Computed values

crystal & symmetry & method & remark & highest phonon wavenumber at q = 0 (without LO–TO splitting) [cm^-1] \\
\hline
Ti2NbMo3 & R-3m & DFT-PBEsol & without LO-TO splitting & 365 \\